Computed values

crystal	symmetry	method	calculated band gap [eV]
Ge2TcSi21O48	P1	r2SCAN	0.99
Al3LaO6	C2/c	r2SCAN	4.68